First-principles data

SCAN gives the (010) facet of Ge4Si3C (Cm) (9.4 Å thick film) (remark: doubtful: it includes the strain energy of another functional's geometry) a specific surface energy of 0.98 J/m^2.